Calculations on LuC2 (space group C2/c) (on the lattice of GdC2) with HSE06 yield a density of states within about 0.2 eV of the Fermi energy of 0.237 states/eV per atom.
Calculations on Ag5Ni4 (space group I4/mmm, #139) with EAM (force field) yield a mean atomic volume of 14.6 Å^3/atom.
With TASK, we obtain for Ru2As3P (space group Pm) (-2.4% biaxial strain in the (001) plane) a theoretical minimum direct band gap of 1.128 eV.
Calculations on C7H5Br2NO2 (space group P-1, #2) ([001] axis strained by +3%, remaining dimensions unchanged) with HSE06+D3(BJ) yield a theoretical energy gap of 3.78 eV.
Calculations on BaIrO2 (space group Cmcm, #63) (+2% biaxial strain parallel to (010)) with PBEsol yield a density of states within about 0.2 eV of the Fermi energy of 0.410 states/eV per atom, an elastic strain energy of 6.528 meV per atom and an avg. in-plane stress (+ = tension) of 3.093 GPa.
With LDA, we obtain for C5H5FIN (space group P21/m, #11) (remark: doubtful) a m_h* (harmonic average over directions) of 3.094 m₀.
With BEEF-vdW, we obtain for MgSn3C4N8 (space group R-3m) a mean atomic volume of 15.4 Å^3/atom.
Calculations on Zn3Hg3S4Te2 (space group P3m1) with PBEsol yield an E_form of -0.32 eV atom⁻¹.
Calculations on Pb5S3SnTe3 (space group P3m1, #156) (+2.4% [0001] uniaxial strain) with HSE06 yield a theoretical minimum direct band gap of 0.958 eV, an elastic strain energy of 2.131 meV per atom and a uniaxial normal stress (compression negative) of 0.804 GPa.
With MACE-MPA-0 (machine-learned potential), we obtain for Bi2PbSn (space group Fm-3m, #225) a C11 of 40.89 GPa, a C12 of 54.23 GPa and a C44 of 20.73 GPa.
With PBEsol, we obtain for Ga2Al2N3P (space group Cm) an E_form of -0.69 eV atom⁻¹.
With HSE06+BSE, we obtain for BiOF (bismuth oxyfluoride) (space group R-3m, #166) (+4.5% shear, axes [1-100] and [0001]) a binding energy E_b of the lowest-energy direct exciton of 0.429 eV and a refractive index at 589 nm including excitonic effects of 2.339. Experimentally, unstrained BiOF (zavaritskite, P4/nmm) has a refractive index of 2.213 (at 589 nm).
With r2SCAN, we obtain for orthorhombic strontium molybdate(IV) a cell parameter a of 5.615 Å, a lattice parameter b of 7.940 Å, a c lattice constant of 5.617 Å, a volumetric mass density of 6.141 g/cm^3, a nearest-neighbor distance averaged over all atoms of 2.139 Å and a smallest first-neighbour distance of oxygen of 1.986 Å. Experimentally, SrMoO3 (perovskite, Pm-3m) has a density of 6.12 g/cm³ (from unit-cell volume).
Calculations on AuAg (space group P21/m) with PBEsol yield a volumetric mass density of 15.06 g/cm^3, a nearest-neighbor distance averaged over all atoms of 2.849 Å, a cell parameter a of 2.849 Å, a lattice parameter b of 4.734 Å, a c lattice constant of 4.984 Å and a lattice angle β of the conventional cell of 90.43 deg.
Calculations on In2Pt3 (space group P63/mmc, #194) (-3% [1-100] uniaxial strain) with PBEsol yield an elastic strain energy of 12.41 meV per atom and a uniaxial normal stress (compression negative) of -7.252 GPa.
Calculations on Ru4CuAl5 (space group P4/mmm) (-3% uniaxial strain along [100]) with PBEsol yield a mean atomic volume of 13.1 Å^3/atom.